DFT results

| crystal | system | functional | result |
|---|---|---|---|
| single gas-phase pair of neutral Cu and Pd atoms | lowest electronic state found, positive if the Pd end is positive | scalar-relativistic r²SCAN | dipole moment at a separation of 1.3 Å 0.94 D; dipole moment at a separation of 1.4 Å 1.00 D; dipole moment at a separation of 1.5 Å 0.92 D; dipole moment at a separation of 1.6 Å 0.81 D; dipole moment at a separation of 1.8 Å 0.60 D; dipole moment at a separation of 2 Å 0.48 D |
| gaseous Ge(OMe)4 | name: tetramethoxygermane | ωB97M-V without VV10//ωB97X-D3(BJ) | dipole moment 0.02 D |